DFT results

| crystal | space group | method | result |
|---|---|---|---|
| triclinic mercury zinc indium selenide HgZn2In4Se9 | P1, triclinic | HSE06 | theoretical least direct gap 1.66 eV |
| CrTi2O6 | P42/mnm | HSE06 | volume 10.0 Å³/atom |
| Li2MgTc2O6 | P21 | r2SCAN | density 4.85 g/cm³; cohesive energy 5.16 eV/atom |
| Al2NbVTe6 | P1 | r2SCAN+rVV10 | density 5.56 g/cm³; energy above competing phases 97 meV/atom; cohesive energy 3.89 eV/atom |